Simulation summary

Task: estimate the r²SCAN result for monoclinic ThO(CN2) in P2_1/m, No. 11.
Answer: volumetric mass density 6.65 g cm⁻³ and cohesive energy (E_coh) 6.91 eV per atom

Task: estimate the r²SCAN result for monoclinic Cr2Pu2S5 in P2_1/m, No. 11.
Answer: mean discharge potential against lithium with a lower cut-off of 0.05 V 0.82 V, specific capacity for lithium down to 0.05 V 356 mAh/g and volume change on Li uptake down to 0.05 V 57 %

Q: What does rev-vdW-DF2 give for monoclinic PaTe3 in P2_1/m, No. 11?
A: The atomic volume is 32 Å³/atom.

Task: estimate the r²SCAN result for orthorhombic Ba2TaN3 in Cmc2_1, No. 36.
Answer: atomic volume 21 Å³/atom

Task: estimate the r²SCAN result for orthorhombic SrNi3O6 in Cmcm, No. 63.
Answer: atomic volume 12 Å³/atom

Q: What does r²SCAN give for monoclinic Ag5Fe3In2S10 in Pm, No. 6?
A: The highest magnetic moment on any atom is 3.46 μ_B, the magnetic polarization J is 0.00 T and the energetic preference for ferromagnetism over the lowest-lying alternative ordering is -382 meV per magnetic atom.

Q: What does r2SCAN+rVV10 give for cubic CeMgF6 in Fm-3m, No. 225?
A: The enthalpy of formation is -3.9 eV per atom.

Task: estimate the r²SCAN result for tetragonal SrAu2O4 in I4_1/a, No. 88.
Answer: bulk modulus 109 GPa

Task: estimate the HSEsol result for monoclinic YAgSn2Se4 in C2/m, No. 12.
Answer: magnetic moment 0.0 μB per atom

Task: estimate the r²SCAN result for tetragonal Mg7Ni2O10 in P4/mmm, No. 123.
Answer: volumetric mass density 4.17 g cm⁻³, formation energy with respect to competing phases 108 meV/atom and cohesive energy (E_coh) 5.00 eV per atom

Q: What does r2SCAN+rVV10 give for KSrCl3 in R-3?
A: The atomic volume is 33 Å³/atom.

Task: estimate the r²SCAN result for trigonal K2NiH6 in P-3m1, No. 164.
Answer: atomic volume 13 Å³/atom